Task: estimate the optB86b-vdW result for orthorhombic niobium sulfide Nb₂S₅ (Pnma, no. 62) (remark: doubtful: it includes the strain energy of another functional's geometry).
Answer: formation energy from the elements -0.85 eV per atom

Task: estimate the PET-OMat-S (machine-learned potential) result for tetragonal LaMnIn₅ intermetallic (P4/mmm, no. 123).
Answer: formation energy from the elements -0.25 eV per atom

Task: estimate the PET-OMat-S (machine-learned potential) result for YScAlIn3Te6 (C2) (C2 order with 47% unlike pairs).
Answer: formation energy from the elements -0.68 eV per atom

Q: What does BLYP give for K2Mg2SbBi (P4mm)?
A: The formation energy from the elements is -0.64 eV per atom.

Q: What does RPA@r2SCAN give for tetragonal Zr₂WAu intermetallic (P4/mmm, no. 123)?
A: The formation energy from the elements is -0.22 eV per atom.

Q: What does DFT-LDA give for tetragonal ordered In₀.₄Ga₀.₂Al₀.₄N (I4̄m2, no. 119) (remark: doubtful: it includes the strain energy of another functional's geometry)?
A: The formation energy from the elements is -0.86 eV per atom.

Task: estimate the OFR2 result for orthorhombic Sc₂TaFe intermetallic (Imm2, no. 44).
Answer: formation energy from the elements -0.01 eV per atom

Task: estimate the GGA-PBEsol result for trigonal copper(II) hexafluorozirconate (CuZrF₆) (P3̄1c, no. 163).
Answer: formation energy from the elements -2.85 eV per atom

Task: estimate the r²SCAN result for tetragonal V₃NP (I4/mcm, no. 140).
Answer: formation energy from the elements -0.93 eV per atom

Q: What does AM05 give for orthorhombic vanadium chromium boride VCrB₄ (Pmma, no. 51) (remark: doubtful: it includes the strain energy of another functional's geometry)?
A: The formation energy from the elements is -0.58 eV per atom.

Task: estimate the r2SCAN+rVV10 result for monoclinic tritin tetroxide (Sn₃O₄) (P2₁/c, no. 14).
Answer: formation energy from the elements -1.65 eV per atom

Task: estimate the PET-OMAD-S (machine-learned potential) result for hexagonal HfTaAl intermetallic (P6₃/mmc, no. 194).
Answer: formation energy from the elements -0.22 eV per atom